| Compound | Space group | Functional | Volume per atom [Å³ per atom] |
|---|---|---|---|
| G-phase Hf₆Ni₁₆Ge₇ | - | DFT (r2SCAN) | 13.1 |
| ordered K₀.₄Na₀.₆I | No. 12 | r²SCAN+rVV10 | 37.7 |